First-principles data

At the LC-ωPBE-D3(BJ)/SMD//B3LYP-D4 with no outer waters level, the aqueous conversion of [Mn(H2PO4)(OH)(H2O)4]⁺ (octahedral, quintet, ligand bound by 1 phosphoryl O, protonated at phosphoryl O ×2) to [Mn(HPO4)(H2O)4]⁺ (octahedral, quintet, ligand bound by 2 phosphoryl O, protonated at phosphoryl O) (balanced by liquid water; ligand, in any protonation state: phosphate) (remark: not checked against measurements) shows a standard Gibbs energy change at 25 °C of 4.5 kJ/mol. At the ωB97M-V/SMD//B3LYP-D4 with no outer waters level, the aqueous conversion of [Hf(C2H4NO2)(C2H5NO2)(OH)(H2O)3]²⁺ (pentagonal bipyramidal, singlet, ligand bound by 1 amine N and 2 carboxyl O, protonated at amine N) to [Hf(C2H4NO2)(C2H5NO2)(OH)(H2O)4]²⁺ (dodecahedral, singlet, ligand bound by 1 amine N and 2 carboxyl O, protonated at amine N) (balanced by liquid water; ligand, in any protonation state: glycinate) (remark: not checked against measurements) shows a standard Gibbs energy change at 25 °C of 11.0 kJ/mol. According to r²SCAN-D4/SMD//B3LYP-D4 with no outer waters, the aqueous conversion of [Ce(C2H3O2)3(H2O)4] (distorted tricapped trigonal prismatic, doublet, ligand bound by 5 carboxyl O) to [Ce(C2H3O2)3(H2O)5] (capped square antiprismatic, doublet, ligand bound by 4 carboxyl O) (balanced by liquid water; ligand, in any protonation state: acetate) (remark: not checked against measurements; Ce's f orbital was held fixed, which can move it by several kJ/mol) has a standard Gibbs energy change at 25 °C of 7.5 kJ/mol. According to r²SCAN-D4/SMD//B3LYP-D4 with no outer waters, the aqueous conversion of [Fe(C8H4O4)(H2O)4]⁺ (octahedral, sextet, ligand bound by 2 carboxyl O) to [Fe(C8H5O4)(OH)(H2O)4]⁺ (octahedral, sextet, ligand bound by 1 carboxyl O, protonated at carboxyl O) (balanced by liquid water; ligand, in any protonation state: phthalate) (remark: not checked against measurements) has a standard Gibbs energy change at 25 °C of 5.5 kJ/mol. At the LC-ωPBE-D3(BJ)/SMD//B3LYP-D4 with no outer waters level, the aqueous conversion of [Y(C5H7O2)(OH)(H2O)5]⁺ (square antiprismatic, singlet, ligand bound by 2 carbonyl O) to [Y(C5H7O2)(OH)(H2O)3]⁺ (octahedral, singlet, ligand bound by 2 carbonyl O) (balanced by liquid water; ligand, in any protonation state: acetylacetonate) (remark: not checked against measurements) shows a standard Gibbs energy change at 25 °C of -3.4 kJ/mol. At the LC-ωPBE-D3(BJ)/SMD//B3LYP-D4 with no outer waters level, the aqueous conversion of [Sc(C3H3O4)(H2O)5]²⁺ (pentagonal bipyramidal, singlet, ligand bound by 2 carboxyl O, protonated at carboxyl O) to [Sc(C3H3O4)(H2O)4]²⁺ (octahedral, singlet, ligand bound by 2 carboxyl O, protonated at carboxyl O) (balanced by liquid water; ligand, in any protonation state: malonate) (remark: not checked against measurements) shows a standard Gibbs energy change at 25 °C of 1.0 kJ/mol. According to PBE0-D3(BJ)/SMD//B3LYP-D4 with no outer waters, the aqueous conversion of [Mg(C3H3O4)(H2O)4]⁺ (octahedral, singlet, ligand bound by 2 carboxyl O, protonated at carboxyl O) to [Mg(C3H3O4)(H2O)5]⁺ (octahedral, singlet, ligand bound by 1 carboxyl O, protonated at carboxyl O) (balanced by liquid water; ligand, in any protonation state: malonate) (remark: not checked against measurements) has a standard Gibbs energy change at 25 °C of 3.6 kJ/mol. According to r²SCAN-D4/SMD//B3LYP-D4 with no outer waters, the aqueous conversion of [Ni(NH3)3(H2O)3]³⁺ (octahedral, doublet) to [Ni(NH3)3(H2O)3]³⁺ (octahedral, quartet) (remark: not checked against measurements) has a standard Gibbs energy change at 25 °C of 109.0 kJ/mol.